Crystal	System	Method	Remark	log10 of the net turnover frequency in s⁻¹ at 150 °C, neglecting competing reactions	log10 of the net turnover frequency in s⁻¹ at 250 °C, neglecting competing reactions	log10 of the net turnover frequency in s⁻¹ at 350 °C, neglecting competing reactions
amorphous SiO<sub>2</sub> surface with an OH density of 4.1 nm⁻²	reaction [C4H7O2]* + Hf(NMe2)4 → NMe2* + [C4H7O2]Hf(NMe2)3 (Hf(NMe2)4 = tetrakis(dimethylamido)hafnium) at a full inhibitor layer of butanoic acid (bound by nPrCOOH + OH* → C4H7O2* + H2O; 3.4 per nm²), 1.45 nm² supercell, gas pressure 10 Pa	transition-state theory on HSE06-D3(BJ)//r2SCAN+rVV10	not checked against measurements; an unconfirmed saddle; one patch of a glass that a learned potential made; the separated products may be too high; the slab has a lower form; with estimated vibrations	-15.6	-13.6	-12.3